{"compound": "SrLiSb", "space_group": "Pnma", "method": "strained cells' levels (r2SCAN, without spin-orbit coupling)", "hole deformation potential [eV]": 1.8}
{"compound": "InZn2AgS4", "space_group": "I-42m", "method": "strained cells' levels (r2SCAN, without spin-orbit coupling)", "hole deformation potential [eV]": 2.1}
{"compound": "ZnMg2Se2S", "space_group": "Cmc21", "method": "strained cells' levels (r2SCAN, without spin-orbit coupling)", "hole deformation potential [eV]": 2.4}
{"compound": "Zn2Si2SbAs3", "space_group": "C2", "method": "strained cells' levels (r2SCAN, without spin-orbit coupling)", "hole deformation potential [eV]": 1.6}
{"compound": "HgMgTeSe", "space_group": "R3m", "method": "strained cells' levels (r2SCAN, without spin-orbit coupling)", "hole deformation potential [eV]": 2.3}
{"compound": "dimagnesium silicide", "space_group": "Fm-3m", "method": "strained cells' levels (r2SCAN, without spin-orbit coupling)", "hole deformation potential [eV]": 2.7}
{"compound": "Zn2Ba2Sb2O", "space_group": "P63/mmc", "system": "temperature: 600, bands: hse06, carriers: holes, doping: 19", "method": "strained cells' levels (r2SCAN, without spin-orbit coupling)", "hole deformation potential [eV]": 2.3}
{"compound": "Lu2TeS2", "space_group": "Immm", "method": "strained cells' levels (r2SCAN, without spin-orbit coupling)", "hole deformation potential [eV]": 3.3}
{"compound": "Mg2HgCdSe4", "space_group": "I-42m", "method": "strained cells' levels (r2SCAN, without spin-orbit coupling)", "hole deformation potential [eV]": 1.0}
{"compound": "Bi4Te3Se3", "space_group": "R3m", "method": "strained cells' levels (r2SCAN, without spin-orbit coupling)", "hole deformation potential [eV]": 5.4}
{"compound": "AlCuGeSe4", "space_group": "I-4", "method": "strained cells' levels (r2SCAN, without spin-orbit coupling)", "hole deformation potential [eV]": 1.3}
{"compound": "magnesium indium telluride", "space_group": "I-4", "method": "strained cells' levels (r2SCAN, without spin-orbit coupling)", "hole deformation potential [eV]": 1.5}
{"compound": "SrPb2SnTe4", "space_group": "R-3m", "system": "temperature: 900, bands: hse06, carriers: holes, doping: 19", "method": "strained cells' levels (r2SCAN, without spin-orbit coupling)", "hole deformation potential [eV]": 3.3}
{"compound": "Sr3RhC3N3", "space_group": "P63/m", "method": "strained cells' levels (r2SCAN, without spin-orbit coupling)", "hole deformation potential [eV]": 2.1}
{"compound": "half-Heusler HfPdSn", "space_group": "F-43m", "method": "strained cells' levels (r2SCAN, without spin-orbit coupling)", "hole deformation potential [eV]": 2.1}
{"compound": "Cd3HgTe4", "space_group": "P-43m", "method": "strained cells' levels (r2SCAN, without spin-orbit coupling)", "hole deformation potential [eV]": 2.3}